| Crystal | Case | Functional | Remark | Result |
|---|---|---|---|---|
| unpassivated TiN(100) surface | reaction H2O → OH* + H* (dissociative adsorption), lateral cell area of 1.16 nm² | rev-vdW-DF2//r2SCAN+rVV10 | r2SCAN+rVV10 missed its lab check on barriers; its electronic state is in doubt | activation energy from the adsorbed state 0.42 eV; energy of the transition state above the separated reactants -0.19 eV; reverse activation energy 0.21 eV |
| amorphous In-Ga-O with In:Ga = 1:1 | O atom (of a hydroxyl; neighbours In at 2.16 Å (which has 5 O), In at 2.36 Å (6 O); H at 0.976 Å; 0.98 Å from the defect) at interstitial H (charge +1; as a hydroxyl; nearest metals In at 2.6 Å, In at 2.6 Å, In at 3.0 Å, In at 3.4 Å and In at 3.4 Å), broadened by 1 eV, energy scale aligned to the experimental peak of ZnO | LAK with a full core hole on r2SCAN geometries | not checked against measurements; a learned potential made the glass | O K-edge XANES peak cross-section (only peak) 1.45 Mb |
| Mo at the Rh(111)/TiN(001) coincidence interface | solute coverage 1 atom per 1.00 nm², 16:11 coincidence cell, 4.3° rotation, TiN strained 2.4% and -0.8% | r²SCAN | not checked against measurements; an idealized interface, with no sites tried inside the TiN | ΔE_seg for the most stable segregation site, bulk Rh substitutional reference (negative = attractive) -0.11 eV |
| Si_N-doped cubic BN (F-43m) at 1.56% N-site occupancy (1.3×10^21 cm^-3) | ordered doping, neutral 3m-symmetry centers, lattice parameters constrained to undoped r2SCAN values, excluding spin-orbit coupling | r²SCAN | not checked against measurements; another form is close in energy, and other methods may prefer it | normalised unfolded VB group velocity vs. the undoped VB, at the one-hole-per-dopant Fermi level 0.83; fraction of spectral weight preserved in the unfolded valence band at the energy that one hole per impurity atom would reach 82 %; Si contribution to the valence band at the one-hole-per-dopant level 0.9 %; valence-band character on the replaced host atom in the undoped crystal at the one-hole-per-dopant Fermi level 1.3 % |